Simulation summary

clean Ge(001)-(2×1) apart from the reaction site, reaction SiHCl2* → SiHCl* + Cl* (decomposition of an adsorbed fragment; the group's Cl moves to a surface Ge atom that is three or more bonds from its site, and its Si atom bonds to a surface Ge atom that is two bonds from its site) at the two atoms of one dimer (Ge-SiHCl2 and Ge-H), A = 2.56 nm² per surface cell
functional: r²SCAN+rVV10
remark: not checked against measurements; a state with two lone dangling bonds may have a lower, spin-polarized form; the reference surface relaxed to a lower form
reaction energy: 0.50 eV

GaN(0001), with three Cl for every four top Ga atoms, one impact of a neutral 15 eV Ar atom, incident along the normal, aimed at a point 0.1 Å from the highest atom, which is Cl, on a line that passes 0.13 Å from Cl 2.1 Å above the top and 0.40 Å from Ga at the top, slab at 0 K, at the moment of the greatest force on the projectile
functional: r2SCAN meta-GGA
remark: not checked against measurements; one trajectory, not a mean
E_pot relative to the resting slab plus the isolated projectile: 8.45 eV

an O vacancy with added H near the interface of amorphous Al2O3 on amorphous SiO2, 0.5 Å into the amorphous SiO2 from interface 1
functional: HSE06 hybrid DFT
remark: one site in one model
M_tot (spin) for charge state +1: 0.00 μ_B
shortest bond distance from the H atom, to a neighbouring Si, charge state +1: 1.453 Å
q_IAO(H), charge state +1: -0.13 e

a-In-Ga-O (cation ratio In:Ga = 1:5), O atom (bonded to 1 In and 2 Ga; to 3 Ga without the defect; 2.06 Å from the defect) at an O vacancy holding one H (charge +1; as H on metal; the missing O was bonded to 1 In and 2 Ga; nearest metals Ga at 1.7 Å, In at 2.2 Å, Ga at 2.8 Å, Ga at 3.0 Å and Ga at 3.3 Å)
functional: LAK on r²SCAN geometries
remark: such values missed their lab check; a learned potential made the glass; includes a lasting rearrangement of the glass
C_Q (e²qQ/h) of ¹⁷O: 5.19 MHz